Computed values

In the lab, ZrO2 (phase not stated) shows a band gap of 5.6 eV.
Q: What does PBEsol give for ZrO2 (space group C2/m)?
A: The theoretical VBM–CBM gap is 4.41 eV.

Q: What does HSE06 give for rhombohedral potassium niobium oxide (space group R3m)?
A: The theoretical VBM–CBM gap is 3.90 eV.

Task: estimate the PBEsol result for Zn2Si2P2SbAs (space group C2).
Answer: theoretical VBM–CBM gap 0.78 eV

Q: What does HSE06 give for Ti2SiO6 (space group C2)?
A: The theoretical VBM–CBM gap is 5.47 eV.